Computed values

| Formula | Case | Functional | Remark | Substrate workfunction (WF) before SAM deposition [eV] |
|---|---|---|---|---|
| unmodified silver (111) | ordered monolayer of the amine C12H27N (R-NH2 → RNH2*, R = dodecyl), coverage 5.56 molecules nm⁻², 2 per surface cell | rev-vdW-DF2 | not checked against measurements | 4.77 |